PBEsol gives the (11-20) surface of V2GaC (R3m) (5.8 Å film) a mean distance to the nearest neighbour of 2.098 Å, a distance between the film's outermost nuclei of 4.374 Å and a shortest distance between two atoms of 1.899 Å.

WC predicts that a neutral O vacancy (next to 1 Al and 1 Ti) in Sr3Ti2AlO9 (P-3m1) (45-atom cell, from the pure elements) (remark: doubtful: it includes the strain energy of another functional's geometry) has a formation energy of 0.47 eV.

LDA gives Sc2Ni2Zn (Immm) a density of states within about 0.2 eV of the Fermi level of 0.666 states/eV per atom.

HSE06 gives the point defect H(i)⁰ in Ga2MnWO8 (Cmmm) (24-atom supercell) (remark: doubtful: the run may have ended in a false, metastable or unconverged electronic or spin state) a calculated widest gap near the Fermi level of 2.197 eV, a calculated gap between filled and empty levels of 2.197 eV, a net spin moment of the cell of 5 μB and a largest spin moment on one atom of 2.907 μB.

r2SCAN gives the point defect P(S) (site 3 of 3) in ordered PbS0.75Se0.25 (Cmmm) (1/12 substitution) a lattice constant a of 8.473 Å, a lattice constant b of 24.12 Å, a lattice constant c of 4.247 Å, a mean distance from the doped site to its 6 nearest neighbours of 2.929 Å and a change in volume per atom of -0.813 %.

LDA predicts that ordered Cd0.8Hg0.2Se0.2Te0.8 (Cm) has a formation energy of -0.35 eV/atom.

optB88-vdW predicts that the point defect v(Se)⁰ (site 1 of 3) in a sheet of ordered W0.5Mo0.5S0.5Se1.5 (supercell size: 36 atoms, reference: pure elements) (remark: doubtful: it includes the strain energy of another functional's geometry) has a formation energy of 2.12 eV.

r2SCAN predicts that Ti3Rh2Pt2 (C2/m) has a formation energy of -0.90 eV/atom.

r2SCAN gives the (11-20) B4P3As surface (P3m1) (d_slab = 4.8 Å) an ionization potential of 5.90 eV.

HSE06 gives the point defect v(Nb)⁰ (site 3 of 3) in TaNb2C3 (C2/m) (supercell size: 36 atoms, reference: pure elements) (remark: doubtful: it includes the strain energy of another functional's geometry) a formation energy of 4.65 eV.

WC gives MgCd6ZnSe8 (I-4m2) a calculated widest gap near the Fermi level of 0.822 eV and a calculated gap between filled and empty levels of 0.822 eV.

r2SCAN gives a (110)-oriented slab of Co2PtNi2 (~7 Å thick, indexed on the ordered crystal's axes, outermost Pt replaced by Al) a magnetic moment of 1.02 μB/atom.